{"compound": "PdPt3Se8", "space_group": "R-3m, no. 166", "system": "2D sheet, 1 monolayer", "method": "r2SCAN+D3(BJ)-ATM", "cleavage energy Ecl [J/m²]": 0.3}
{"compound": "MgTe", "space_group": "R-3m", "system": "sheet, 4 layers", "method": "rVV10", "cleavage energy Ecl [J/m²]": 0.3}
{"compound": "GeBiTe3", "space_group": "P21/m, no. 11", "system": "2D sheet, 1 monolayer", "method": "r2SCAN+rVV10", "cleavage energy Ecl [J/m²]": 0.4}
{"compound": "AsSeCl", "space_group": "P21/m, no. 11", "system": "2D sheet, 2 layers thick", "method": "MACE-MPA-0+D3(BJ) (machine-learned potential)", "cleavage energy Ecl [J/m²]": 0.3}
{"compound": "TiTe", "space_group": "P4/nmm, no. 129", "system": "2D sheet, 1 monolayer", "method": "r2SCAN+D3(BJ)", "cleavage energy Ecl [J/m²]": 0.6}
{"compound": "AcFBrI", "space_group": "R3m, no. 160", "system": "2D sheet, 1 monolayer", "method": "rVV10", "cleavage energy Ecl [J/m²]": 0.2}
{"compound": "Sn3Ti2S6Se4", "space_group": "C2/m, no. 12", "system": "2D sheet, 1 monolayer", "method": "r2SCAN+D3(BJ)", "cleavage energy Ecl [J/m²]": 0.3}
{"compound": "ScOCl", "space_group": "Pmmn, no. 59", "system": "2D sheet, 3 layers thick", "method": "HSE06+D3", "cleavage energy Ecl [J/m²]": 0.2}
{"compound": "ZrTeSe4", "space_group": "P2/m", "system": "sheet, 1 layer", "method": "DFT-LDA", "cleavage energy Ecl [J/m²]": 0.3}
{"compound": "Pt2S3Se", "space_group": "P21/m, no. 11", "system": "2D sheet, 2 layers thick", "method": "r2SCAN+D3(BJ)", "cleavage energy Ecl [J/m²]": 0.4}
{"compound": "BiSb5SeTe8", "space_group": "Cm, no. 8", "system": "2D sheet, 2 layers thick", "method": "HSE06+D3", "cleavage energy Ecl [J/m²]": 0.3}
{"compound": "PtSSe", "space_group": "P-3m1, no. 164", "system": "2D sheet, 2 layers thick", "method": "r2SCAN+D3(BJ)", "cleavage energy Ecl [J/m²]": 0.5}